Hf-Fe compound HfFe2 (space group Fd-3m) / PBEsol (remark: doubtful) / C11 276.4 GPa / C12 137.4 GPa / Poisson's ratio νH in the Hill approximation 0.294 / isotropic aggregate VP 5.046 km/s
hafnium tin iodide (HfSnI8) (space group P2) / PBE+D3(BJ) / ΔHf -0.95 eV atom⁻¹
SiGe3O8 (space group Immm), at 4.5 GPa / PET-OMat-S (machine-learned potential) / volume 9.1 Å^3/atom
W3MoSe6Te2 (space group Pmm2) / PBE+D3(BJ) / mh* (harmonic average over directions) 0.994 m₀
ScInN2 (space group R-3m) / GW (G0W0@PBE) / computed Eg 2.64 eV
CaLa3As3S (space group P-6m2) / PBEsol (remark: without LO-TO splitting) / highest optical phonon frequency at Γ 280 cm-1
BaZrSb6 (space group C2/m) / PBE / electronic density of states near the Fermi level (within about 0.2 eV) 0.309 states/eV per atom
ruthenium cobalt nickel silicide (RuCoNiSi6) (space group P3m1) / SevenNet-l3i5 (machine-learned potential) / lowest Γ-point phonon frequency excluding acoustic modes (imaginary reported as negative) 79.91 cm-1
ordered Ta0.4Nb0.6P (space group R-3m) / r2SCAN / electronic density of states near the Fermi level (within about 0.2 eV) 0.663 states/eV per atom
LiBiTi2O6 (space group R3) / PBE / mh* (harmonic average over directions) 1.974 m₀
hafnium zirconium niobium nitride (HfZrNbN3) (space group P-3m1) / PBE (remark: doubtful: it includes the strain energy of another functional's geometry) / ΔHf -1.57 eV atom⁻¹
α-HgS, -2% biaxial strain in the (0001) plane / r2SCAN / mh* (harmonic average over directions) 1.361 m₀